r²SCAN run on Ti4TaN5 (I4/m) finished: ω_log (r2SCAN) = 27.3 meV, intrinsic London penetration depth calculated with r²SCAN = 38 nm, ξ0 (clean limit, r2SCAN) = 31 nm, Fermi-surface variation of the superconducting energy gap Δ calculated with r2SCAN = 35 %, λ⟨ω²⟩ (r2SCAN) = 1179 meV²
r²SCAN run on Sc3SnN2 (P6_3/mmc) finished: ω_log (r2SCAN) = 28.0 meV, λ⟨ω²⟩ (r2SCAN) = 246 meV²
r²SCAN run on CaNiBN (P4/nmm) finished: ω_log (r2SCAN) = 37.3 meV, intrinsic London penetration depth calculated with r²SCAN = 96 nm, ξ0 (clean limit, r2SCAN) = 1471 nm, λ⟨ω²⟩ (r2SCAN) = 930 meV²
r²SCAN run on Ti4CuO2 (Cmcm) finished: ω_log (r2SCAN) = 20.4 meV, intrinsic London penetration depth calculated with r²SCAN = 82 nm, ξ0 (clean limit, r2SCAN) = 66 nm, Fermi-surface variation of the superconducting energy gap Δ calculated with r2SCAN = 57 %, λ⟨ω²⟩ (r2SCAN) = 494 meV²
r²SCAN run on rock salt HfN (Fm-3m) finished: ω_log (r2SCAN) = 22.3 meV, intrinsic London penetration depth calculated with r²SCAN = 30 nm, ξ0 (clean limit, r2SCAN) = 57 nm, Fermi-surface variation of the superconducting energy gap Δ calculated with r2SCAN = 51 %, λ⟨ω²⟩ (r2SCAN) = 1197 meV²
r²SCAN run on ullmannite-type PdSbTe finished: ω_log (r2SCAN) = 11.6 meV, λ⟨ω²⟩ (r2SCAN) = 63 meV²
r²SCAN run on Mg3Ag3Ga8 (Immm) finished: ω_log (r2SCAN) = 10.6 meV, intrinsic London penetration depth calculated with r²SCAN = 46 nm, ξ0 (clean limit, r2SCAN) = 4064 nm, λ⟨ω²⟩ (r2SCAN) = 83 meV²
r²SCAN run on HfNb2C3 (P-3m1) finished: ω_log (r2SCAN) = 28.3 meV, intrinsic London penetration depth calculated with r²SCAN = 48 nm, ξ0 (clean limit, r2SCAN) = 80 nm, Fermi-surface variation of the superconducting energy gap Δ calculated with r2SCAN = 19 %, λ⟨ω²⟩ (r2SCAN) = 1185 meV²
r²SCAN run on inverse perovskite La3InO finished: ω_log (r2SCAN) = 13.2 meV, λ⟨ω²⟩ (r2SCAN) = 104 meV²
r²SCAN run on ZrNb2C3 (P-3m1) finished: ω_log (r2SCAN) = 29.0 meV, intrinsic London penetration depth calculated with r²SCAN = 48 nm, intrinsic coherence length ξ0 = 65 nm, Fermi-surface variation of the superconducting energy gap Δ calculated with r2SCAN = 19 %, λ⟨ω²⟩ (r2SCAN) = 1235 meV²
r²SCAN run on ScZr2N3 (Immm) finished: ω_log (r2SCAN) = 36.9 meV, intrinsic London penetration depth calculated with r²SCAN = 35 nm, ξ0 (clean limit, r2SCAN) = 241 nm, Fermi-surface variation of the superconducting energy gap Δ calculated with r2SCAN = 54 %, λ⟨ω²⟩ (r2SCAN) = 1035 meV²
r²SCAN run on Y2IrGa (P2_1/m) finished: ω_log (r2SCAN) = 9.7 meV, intrinsic London penetration depth calculated with r²SCAN = 80 nm, ξ0 (clean limit, r2SCAN) = 103 nm, Fermi-surface variation of the superconducting energy gap Δ calculated with r2SCAN = 44 %, λ⟨ω²⟩ (r2SCAN) = 109 meV²